Q: What does LDA give for ZrPdCu [I4mm] (remark: doubtful: it includes the strain energy of another functional's geometry)?
A: The E<sub>f</sub> is -0.50 eV/atom.

Q: What does SCAN+rVV10 give for AlNbO4 [I-4m2] (started as I-4m2)?
A: The E<sub>f</sub> is -3.13 eV/atom.

Q: What does r2SCAN give for monoclinic Sr<sub>2</sub>ZnNAs [P2<sub>1</sub>/m]?
A: The E<sub>f</sub> is -1.00 eV/atom.

Task: estimate the HSE06 result for hexagonal BaRu [P6<sub>3</sub>/mmc] (remark: doubtful: it includes the strain energy of another functional's geometry).
Answer: E<sub>f</sub> 0.43 eV/atom

Task: estimate the GAM result for tetragonal Zr<sub>2</sub>ReRh [P4/mmm].
Answer: E<sub>f</sub> -0.50 eV/atom

Q: What does PET-OMat-S (machine-learned potential) give for monoclinic La<sub>6</sub>Tl<sub>4</sub>AlGa [C2/m]?
A: The E<sub>f</sub> is -0.42 eV/atom.

Q: What does vdW-DF3-opt1 give for hexagonal Zr<sub>2</sub>Se [P6<sub>3</sub>/mmc]?
A: The E<sub>f</sub> is -0.94 eV/atom.

Task: estimate the rev-vdW-DF2 result for Sb2OSSe [C2/m] (remark: doubtful: it includes the strain energy of another functional's geometry).
Answer: E<sub>f</sub> -0.70 eV/atom

Task: estimate the r2SCAN result for LaBiO2I2 [P4mm].
Answer: E<sub>f</sub> -2.15 eV/atom

Task: estimate the r2SCAN+D3(BJ) result for rhombohedral YHBrI [R3m].
Answer: E<sub>f</sub> -1.75 eV/atom

Task: estimate the HSE06 result for Y3MoRu4 [P4/mmm].
Answer: E<sub>f</sub> -0.25 eV/atom

Task: estimate the r2SCAN+D3(BJ)-ATM result for NaCl2 [I4/mmm].
Answer: E<sub>f</sub> -1.44 eV/atom

Task: estimate the r2SCAN+SOC result for trigonal Ta<sub>2</sub>Nb<sub>2</sub>CN [P3m1].
Answer: E<sub>f</sub> -0.81 eV/atom

Q: What does HSE06 give for trigonal MgLuPt<sub>2</sub>Al<sub>2</sub> [P-3m1] (remark: doubtful: it includes the strain energy of another functional's geometry)?
A: The E<sub>f</sub> is -1.08 eV/atom.

Q: What does PBEsol give for orthorhombic Hf<sub>4</sub>N [Cmmm]?
A: The E<sub>f</sub> is -0.78 eV/atom.

Q: What does HSE06 give for tetragonal TiNiCuSi<sub>2</sub> [I-4m2]?
A: The E<sub>f</sub> is -0.50 eV/atom.